First-principles data

An O atom (bonded to 2 Al at 1.85 to 1.94 Å, 1 Hf at 2.32 Å and 1 Zr at 2.34 Å; 2.4 Å from the defect's centre; 0.3 Å into the amorphous Al2O3 from the interface) at an O vacancy (charge -1; spin moment 1 μB; at the interface) in a stack of orthorhombic Hf0.5Zr0.5O2(100)/amorphous Al2O3 stack was studied in PBEsol ΔSCF on HSE06 geometries (remark: atoms' shifts narrowly missed their lab check; one small model of the interface; the alloy is an ordered stand-in; includes this model's interface dipole), where its initial-state contribution to the O 1s core-level shift, referenced to the mean line in defect-free orthorhombic Hf0.5Zr0.5O2 equals -0.16 eV and its final-state contribution to the O 1s core-level shift relative to the average line inside defect-free orthorhombic Hf0.5Zr0.5O2 equals 0.24 eV.

Mn-for-Al substitution at the Al3Sc(111)‖3C-SiC(111) (Si-terminated) coincidence interface (1.16 nm² of interface per solute atom, surface cell ratio 4:13, relative rotation 13.9°, residual SiC strain 4.1% / 4.1%) was studied in DFT (r2SCAN) (remark: not checked against measurements; an idealized interface, with no sites tried inside the SiC; the conductor would break within itself first; includes a transfer of charge that parted faces wouldn't have), where its energy of segregation to the SiC free surface created by fracture, from a substitutional site in bulk Al3Sc (negative if exothermic) equals 0.76 eV.

Within DFT (r2SCAN), oxygen vacancy near the a-La2O3/a-HfO2 interface (d = 4.1 Å from interface 2 into a-HfO2, local coordination 3 × Hf) (remark: one site in one model; the same calculation in HSE06 missed its lab check) is found to have a +1/0 CTL referenced to the VBM of amorphous La2O3 of 2.49 eV.

Within DFT (r2SCAN), vacancy-assisted Pt migration in molybdenum phosphide (MoP) in P-6m2, #187 (P-substitutional, in a pair with V_P, rich limits at Δμ_i = 0 or zero vacancy formation energy, whichever is reached first, without other compounds) (remark: this method missed its lab check; diffusion in real samples may be far faster) is found to have a diffusion activation energy at the equilibrium vacancy concentration under Mo-rich conditions of 3.35 eV and a diffusion activation energy at the equilibrium vacancy concentration under P-rich conditions of 4.76 eV.